Relaxed structures from a DFT study of the reaction Al(CH3)2Cl* → Al(CH3)Cl* + CH3* on Al-terminated θ-CuAl2(001) precovered with 3.8 (Cp) per nm²

They can include metastable forms and reference structures, such as a clean host or a free molecule. Learned potentials proposed many of the starting structures, and made any amorphous part.

A slab (Al80C35Cu30H35), relaxed in rev-vdW-DF2 with the first 60 atoms held:
180
Lattice="13.5152 0 0 0 13.5152 0 0 0 25" pbc="T T F"
Al 2.275 0.068 6
Al 5.474 0.428 6
Al 13.447 2.275 6
Al 3.131 2.635 6
Al 7.681 2.771 6
Al 10.88 3.131 6
Al 5.338 4.978 6
Al 8.537 5.338 6
Al 13.087 5.474 6
Al 2.771 5.834 6
Al 10.744 7.681 6
Al 0.428 8.041 6
Al 4.978 8.177 6
Al 8.177 8.537 6
Al 2.635 10.384 6
Al 5.834 10.744 6
Al 10.384 10.88 6
Al 0.068 11.24 6
Al 8.041 13.087 6
Al 11.24 13.447 6
Cu 0 0 7.218
Cu 9.461 1.352 7.218
Cu 5.406 2.703 7.218
Cu 1.352 4.055 7.218
Cu 10.812 5.406 7.218
Cu 6.758 6.758 7.218
Cu 2.703 8.109 7.218
Cu 12.164 9.461 7.218
Cu 8.109 10.812 7.218
Cu 4.055 12.164 7.218
Al 3.987 0.924 8.435
Al 7.186 1.284 8.435
Al 11.736 1.419 8.435
Al 1.419 1.779 8.435
Al 9.393 3.627 8.435
Al 12.591 3.987 8.435
Al 3.627 4.122 8.435
Al 6.826 4.482 8.435
Al 1.284 6.33 8.435
Al 4.482 6.69 8.435
Al 9.033 6.826 8.435
Al 12.232 7.186 8.435
Al 6.69 9.033 8.435
Al 9.889 9.393 8.435
Al 0.924 9.529 8.435
Al 4.122 9.889 8.435
Al 12.096 11.736 8.435
Al 1.779 12.096 8.435
Al 6.33 12.232 8.435
Al 9.529 12.591 8.435
Cu 0 0 9.653
Cu 9.461 1.352 9.653
Cu 5.406 2.703 9.653
Cu 1.352 4.055 9.653
Cu 10.812 5.406 9.653
Cu 6.758 6.758 9.653
Cu 2.703 8.109 9.653
Cu 12.164 9.461 9.653
Cu 8.109 10.812 9.653
Cu 4.055 12.164 9.653
Al 10.409 10.916 10.744
Al 5.508 0.426 10.778
Al 3.085 2.565 10.842
Al 7.701 2.797 10.806
Al 8.525 5.315 10.807
Al 4.965 8.21 10.818
Al 8.248 8.53 10.814
Al 2.589 10.398 10.751
Al 5.826 10.743 10.835
Al 0.054 11.258 10.836
Al 8.04 13.103 10.81
Al 11.245 13.44 10.772
Al 13.385 2.257 10.86
Al 10.847 3.137 10.901
Al 5.353 4.987 10.908
Al 13.07 5.487 10.868
Al 2.765 5.811 10.93
Al 10.753 7.696 10.856
Al 0.407 7.995 10.908
Al 2.259 0.021 10.968
Cu 6.811 6.805 12.05
Cu 9.483 1.319 12.104
Cu 5.436 2.727 12.082
Cu 1.296 4.03 12.143
Cu 10.763 5.42 12.088
Cu 12.187 9.511 12.09
Cu 8.092 10.826 12.098
Cu 4.086 12.121 12.127
Cu 2.666 8.065 12.158
Cu 0.007 13.425 12.185
Al 6.573 9.098 12.942
Al 9.901 9.464 13.039
Al 0.963 9.744 13.003
Al 9.67 12.448 13.011
Al 4.113 0.921 13.052
Al 3.586 3.96 13.142
Al 12.491 3.959 13.125
Al 4.558 6.727 13.074
Al 6.396 12.403 13.076
Al 7.23 1.389 13.188
Al 11.981 7.24 13.229
Al 11.56 0.795 13.346
Al 1.145 1.821 13.269
Al 9.354 3.544 13.254
Al 6.818 4.473 13.265
Al 1.3 6.249 13.323
Al 8.865 6.384 13.347
Al 3.673 10.007 13.304
Al 1.883 12.26 13.491
Al 12.271 11.529 13.591
C 3.16 0.986 14.827
C 9.989 8.493 14.809
C 11.772 3.179 14.905
C 4.811 5.837 14.893
C 5.985 9.238 15.011
C 1.947 1.892 15.147
C 10.299 3.538 15.114
C 3.869 4.642 15.083
C 6.183 5.197 15.14
C 11.383 7.907 15.118
C 11.783 1.664 15.173
H 13.394 6.802 15.206
C 9.053 7.319 15.164
H 6.44 8.251 15.166
C 2.618 13.12 15.239
H 2.169 2.953 15.303
C 4.542 9.332 15.319
H 10.124 4.572 15.432
H 2.855 4.907 15.398
C 0.917 6.48 15.392
H 3.887 8.46 15.372
H 12.144 8.662 15.354
H 3.996 1.249 15.518
H 6.986 5.87 15.458
H 8.05 7.633 15.476
H 9.816 9.321 15.535
H 3.43 12.42 15.462
H 12.726 1.253 15.553
H 1.808 8.551 15.597
C 6.585 10.4 15.624
H 7.649 10.637 15.599
H 12.874 12.66 15.643
H 12.371 3.69 15.687
H 4.602 6.571 15.701
C 12.546 11.607 15.672
C 9.739 2.47 15.94
C 10.583 1.401 15.979
C 4.588 3.733 15.983
C 5.912 4.053 16.015
C 1.725 7.547 16.009
H 1.053 10.632 16.004
C 4.36 10.475 16.116
C 9.799 6.594 16.216
C 11.116 6.917 16.181
C 5.595 11.159 16.243
H 10.357 11.872 16.241
C 1.334 1.222 16.314
H 0.484 4.412 16.254
C 0.001 10.682 16.278
H 8.755 2.51 16.411
C 0.983 5.372 16.364
C 11.3 11.354 16.416
C 1.723 13.44 16.374
H 10.386 0.457 16.487
H 4.126 2.914 16.532
H 6.677 3.518 16.58
H 3.418 10.767 16.578
H 11.886 6.487 16.825
H 5.744 12.109 16.754
H 9.343 5.873 16.899
H 0.655 1.713 17.014
H 1.387 12.719 17.119
C 2.254 7.091 17.187
C 12.891 9.931 17.241
C 11.514 10.352 17.328
C 1.782 5.744 17.413
H 13.345 9.13 17.823
H 2.908 7.649 17.858
H 10.768 9.917 17.992
H 2.043 5.123 18.269
